Within HSE06, Dy2CoTcO6 (P21/c) is found to have an E_form of -2.63 eV/atom. Within r²SCAN+rVV10, PtMg₂Ge (P6₃/mmc) is found to have an E_form of -0.38 eV/atom. MnKTe₂ (I-4m2) was studied in HSE06, where its E_form equals -0.71 eV/atom. Within r²SCAN, CuYGe (P6₃/mmc) is found to have an E_form of -0.77 eV/atom. Within r²SCAN, RbBiClF6 (Cm) is found to have an E_form of -2.12 eV/atom. Within r²SCAN+rVV10, Bi2MnGaO6 (Cm) is found to have an E_form of -1.71 eV/atom. Experimentally, PbS (Fm-3m) has a formation enthalpy of -100 kJ/mol (298 K). Within r²SCANh, lead(II) sulfide (PbS) (Cmcm) is found to have an E_form of -0.65 eV/atom. Within GGA-PBE, cesium tetrabromocadmate (Cs₂CdBr₄) (P2₁/m) is found to have an E_form of -1.46 eV/atom. CrVO4-type titanium(III) phosphate was studied in r²SCAN+rVV10, where its E_form equals -2.83 eV/atom. Within optB86b-vdW, CuBiSBr₂ (Cmcm) is found to have an E_form of -0.47 eV/atom. Within r²SCAN, ReKCl₆ (P4₂/m) is found to have an E_form of -1.17 eV/atom. Within r²SCAN, CoFeCsAs₂ (P4/nmm) is found to have an E_form of -0.36 eV/atom. Within r²SCAN, Sr₃SiH₂ (Pnma) is found to have an E_form of -0.52 eV/atom. Within r²SCAN+rVV10, OsRb₂O₂Br₄ (I4/mmm) is found to have an E_form of -1.26 eV/atom. CuBe3 (P3m1) was studied in GGA-PBE, where its E_form equals -0.07 eV/atom. Within r²SCAN, BiPbCsF₆ (P-1) (treated as non-magnetic) is found to have an E_form of -2.66 eV/atom.